DFT results

According to r²SCAN, an O atom (neighbours Zn at 1.91 Å (which has 4 O), Zn at 2.02 Å (5 O), In at 2.07 Å (3 O); 3.0 Å from the defect) at an O vacancy holding one H (charge -1; as H on metal; the missing O was bonded to 3 In and 1 Zn; nearest metals Zn at 1.8 Å, In at 1.9 Å, Zn at 2.0 Å, In at 2.8 Å and In at 3.7 Å) in amorphous indium-zinc oxide (1:3 In:Zn) (remark: not checked against measurements; a learned potential made the glass; it may ionize in a larger cell; metals trap two of the electrons, and in HSE06 such forms are almost never as stable as charge +1; includes a lasting rearrangement of the glass; without the cell's charged background, about 0.2 eV higher per unit of positive charge; with the core hole its sign may differ) has an O 1s binding energy shift without final-state effects, relative to the O average in the defect-free film of -1.51 eV and an initial-state chemical shift of the O 1s XPS binding energy from the same atom's defect-free value of -1.56 eV. At the r2SCAN + one-dimensional multiphonon theory with HSE06 coupling level, P_Si in sinoite (disilicon dinitride oxide) (total magnetic moment 0 μB for q = +1 and 1 μB for q = 0) (remark: one charge is never the lowest (negative U); such values missed their lab check badly, and real capture can be far faster) shows a hole capture cross-section σp at 300 K via direct multiphonon emission, defect charge q = 0 before capture of 1.2e-19 cm². At the LAK on r2SCAN geometries level, an O atom (bonded to 1 Ga and 3 Zn; 3.46 Å from the defect) at an O vacancy holding one H (charge +1; as H on metal; the missing O was bonded to 2 Ga and 2 Zn; nearest metals Zn at 1.8 Å, Ga at 1.9 Å, Ga at 2.4 Å, Zn at 2.4 Å and Ga at 3.5 Å) in amorphous indium gallium zinc oxide with an atomic ratio of In:Ga:Zn = 1:3:6 (remark: such values missed their lab check; a learned potential made the glass) shows a ¹⁷O NMR quadrupolar coupling parameter C_Q of 2.84 MHz. At the RPBE on rescaled r2SCAN geometries level, OsAl (Pm-3m) (remark: not checked against measurements) shows an area-normalized bulk ballistic conductance G_bal/A along [011] at 300 K of 1.33 ×10¹⁵ S/m². At the r²SCAN level, the recoil ejection of SiHCl2 from the surface of H-passivated Si(110) (initially one H per top-layer Si) with HCl added at a coverage of 1.6 nm⁻² (center-of-mass impulse on SiHCl₂ along the outward normal, with its Si atom 1.09 Å below the highest atom and 1 Si-Si bond to the substrate, cell area 1.25 nm², T = 0 K) (remark: this method missed its lab check on differences between elements' cohesive energies) shows a single-point removal energy of neutral SiHCl₂ with no geometry optimization of 2.79 eV. According to r²SCAN, a Zn atom (neighbours O at 1.98, 2.00, 2.08 and 2.14 Å; H at 1.87 Å; nearest metal In at 2.92 Å; 1.86 Å from the defect) at interstitial H (charge -1; as H on metal; nearest metals Zn at 1.9 Å, In at 1.9 Å, Zn at 2.1 Å, Zn at 2.2 Å and In at 3.4 Å) in amorphous indium gallium zinc oxide with an atomic ratio of In:Ga:Zn = 2:1:3 (remark: such values missed their lab check; a learned potential made the glass; usually not the lowest form at this charge; includes a lasting rearrangement of the glass) has a nuclear quadrupole coupling constant C_Q of ⁶⁷Zn of -15.6 MHz and a quadrupolar asymmetry parameter ηQ of 0.55. According to HSE06+D3(BJ)//r2SCAN+rVV10, a 4-atom Zn cluster on hydroxylated monoclinic HfO2(-111), with 2.3 terminal OH and 2.3 bridging OH per nm² (lowest form found, unreacted with the surface) (remark: the same calculation in r2SCAN+rVV10 missed its lab check) has a binding energy per atom relative to isolated adatoms (positive = bound) of 0.14 eV, a binding energy per atom relative to free atoms (positive = bound) of 0.56 eV and an E_frag (2 + 2 atoms, fragments adsorbed) of 0.50 eV. At the r2SCAN+rVV10 level, the reaction HCl(g) → HCl(surface, split or whole) on Ge(110) with a full top-site H termination (one H per top Ge atom) after adsorbing 1.5 HCl per nm² (A = 1.36 nm² per surface cell) (remark: this method missed its lab check on metals; a rebuilt layer, which a real surface needn't reach) shows a mean reaction energy between zero coverage and this coverage of -0.30 eV and a mean reaction energy between 0.7 nm⁻² and this coverage of -0.42 eV. According to PBEsol on HSE06 geometries, Be on Ga's site next to a vacancy of Ga in wurtzite GaN (P63mc) (charge -2, spin 1, about C1 symmetry, nucleus: N with 3 Ga at 1.92 to 1.93 Å, 3.63 Å from the atom with the most spin) has an isotropic part of the nitrogen-14 hyperfine tensor of 11.7 MHz, a ¹⁴N anisotropic hyperfine constant b (A∥ = a + 2b) of 14.1 MHz, a ¹⁴N quadrupole coupling constant e²qQ/h of 2.19 MHz and a site spin magnetisation (Voronoi-cell integration) of 0.621 electrons. At the r2SCAN+rVV10 level, the reaction O-H* + Si2Cl6 → O-SiCl3* + SiHCl3 (first ligand exchange; SiCl3 = trichlorosilyl) on amorphous SiO₂ with a surface OH density of 4.1 nm⁻² (lateral cell size 1.45 nm²) (remark: one patch of a glass that a learned potential made) shows a zero-point energy correction to the activation barrier from the adsorbed state of -0.07 eV, a zero-point correction to ETS − E(separated reactants) of -0.06 eV, a ZPE correction to E_ads (before reaction) of 0.01 eV and a ZPE(separated products) − ZPE(separated reactants) of -0.03 eV. At the r²SCAN level, Auᵢ in Al₇BN₈ (Cm, monoclinic) (ordered alloy) (remark: the spin is unsure; a lower state may be missing) shows a number of unpaired electrons in the +2 charge state of 1, a number of unpaired electrons in the +1 charge state of 0.0, a number of unpaired electrons in the -1 charge state of 0.0, a number of unpaired electrons in the -2 charge state of 1, a number of unpaired electrons in the -3 charge state of 0.0 and an Au local moment for q = +2 (PAW sphere) of 0.23 Bohr magnetons. According to DD-r2SCAN, Au_Ti in rutile titania (total magnetic moment 0 μB for q = +1 and 1 μB for q = 0) (remark: one charge is never the lowest (negative U); depends on the cell's size; the host also self-traps holes; a lower state was found; such values missed their lab check) has an emission linewidth at 0 K for hole capture by the 0 charge state of 0.53 eV. According to r²SCAN, C-site B at a full 60° dislocation in C (carbon) (Fd3̄m, cubic) (Burgers vector 1/2⟨110⟩, line along ⟨110⟩, glide plane (111), core structure: glide set, with a 5/7 ring and its core atoms paired along the line, one defect per 10.1 Å of line) has a d_min(B–X) in bulk, X = any neighboring atom, charge state -1 of 1.58 Å and a Löwdin charge of B in the bulk, charge state -1 of -0.03 e. According to r2SCAN+rVV10//rev-vdW-DF2, adsorbed CH₃N(CH)CH₂ on Al-terminated NiAl(100) (remark: the same calculation in rev-vdW-DF2 missed its lab check) has a ΔEf (vs. CH₄(g), NH₃(g), H₂(g)) of 1.91 eV. According to r²SCAN, an O atom (bonded to 3 In and 1 Ga; 2.69 Å from the defect) at an O vacancy with one H 2.1 Å away (charge -1; as H on metal; the missing O was bonded to 3 In; the metals nearest to the vacant site are In at 1.8 Å, In at 2.1 Å, In at 2.5 Å, In at 3.7 Å and In at 3.7 Å) in amorphous In-Ga-Zn oxide (In:Ga:Zn = 3:1:2) (remark: such values missed their lab check; a learned potential made the glass; the structure isn't a minimum in HSE06; it may ionize in a larger cell; metals trap two of the electrons, and in HSE06 such forms are almost never as stable as charge +1) has a ¹⁷O NMR quadrupolar coupling parameter C_Q of 2.72 MHz and a quadrupolar asymmetry parameter ηQ of 0.69. At the r²SCAN level, C_Si-Hf_Si in beta-trisilicon tetranitride (in the q = 0 charge state) shows a Q_N (Bader, single atom at r = 0.9 Å from the defect centre) of -1.78 e, a Q_N (Bader, single atom at r = 1.9 Å from the defect centre) of -2.17 e, a ⟨q_Bader⟩ over 2 N atoms at 2.4 Å from the defect centre of -1.83 e, a Q_Si (Bader, single atom at r = 2.6 Å from the defect centre) of 3.09 e, a ⟨q_Bader⟩ over 2 N atoms at 2.9 Å from the defect centre of -2.12 e and a ⟨q_Bader⟩ over 2 Si atoms at 3.0 Å from the defect centre of 3.06 e.